Calculated properties

crystal, symmetry, method, result
BaAgScSe2S, #63, r2SCAN, closest Ag–S contact distance 2.50 angstrom; closest Ag–Se contact distance 2.57 angstrom; closest Sc–S contact distance 2.75 angstrom; closest Ba–S contact distance 3.16 angstrom
ZnNiScO4, #15, r²SCAN+U, closest Ni–O contact distance 1.91 angstrom; closest Zn–O contact distance 1.95 angstrom; closest Sc–O contact distance 2.07 angstrom